DFT results

Compound  Symmetry  System  experimental value  Theory  Remark  Result
GeBi2Te4  R-3m  sheet, 2 layers  bulk GeBi2Te4 (R-3m): band gap = 0.18 eV  SCAN  -  calculated minimum vertical band gap 0.633 eV
wurtzite magnesium selenide  -  (10-10) slab, 11.0 Å thick  -  DFT (LDA)  -  E_vac − E_CBM 3.84 eV
WC-type niobium(III) nitride  P-6m2  (11-20) slab, 10.4 Å thick  NbN (phase not stated): work function = 3.92 eV  DFT-PBE  -  E_vac − E_F 4.06 eV
La3Mg  Pm-3m  (111) surface, 8.7 Å film  -  DFT-PBEsol  -  E_vac − E_F 3.10 eV
Ca2SnPCl3  P4/mmm  neutral Cu interstitial, 28-atom cell, from the pure elements  -  PET-OMAD-S (machine-learned potential)  -  energy of formation 2.82 eV
Ga2SeS  Cm  sheet, 2 layers  -  PBE+D3(BJ)  -  mean nearest-neighbour distance 2.394 angstrom; out-of-plane distance between the outermost atoms 12.61 angstrom; average interlayer spacing 7.756 angstrom
Sb2SSeTe  R3m  -  -  PBE+D3(BJ)  -  compression modulus 41 GPa
Ru5Ni  Pmn21  -  -  DFT-PBE  -  volume per atom 13.4 Å^3/atom
ordered Hf0.5Ti0.5Si  P21/m  (010) slab, 3.7 Å thick  -  DFT-r2SCAN  doubtful: it includes the strain energy of another functional's geometry  surface energy σ 1.98 J/m^2
TiCu  Amm2  -  -  MS2  -  DOS near E_F (about ±0.4 eV) 0.969 states/eV per atom
InCu7O4  C2/m  neutral Cu vacancy (site 3 of 4), 24-atom cell  -  DFT-PBE  -  average outward displacement of the defect's nearest neighbors 0.140 angstrom; displacement d_max of the most displaced host atom 0.177 angstrom
Cu2WP2Cl2  Fmm2  sheet, 1 layer thick  -  SevenNet-0+D3(BJ) (machine-learned potential)  -  cleavage energy 0.44 J/m^2
ordered Si0.5Ge0.5  C2/c  (001) slab, 9.6 Å layer with hydrogen surface passivation  -  DFT (LDA)  -  ionisation energy 4.48 eV
MnBi2Te4  -  neutral Mn vacancy in a sheet, under +0.8% of biaxial strain in its plane, 28-atom cell, from the pure elements  -  DFT-PBEsol  doubtful  energy of formation 0.05 eV
tungsten sulfide selenide  C2/m  neutral tungsten vacancy (site 1 of 2), periodic cell with 24 atoms  -  rev-vdW-DF2  -  calculated gap between the highest occupied and lowest unoccupied levels 0.083 eV
ordered Cd0.5Hg0.5I2  P-4m2  -  -  DFT (LDA)  -  volume per atom 35.4 Å^3/atom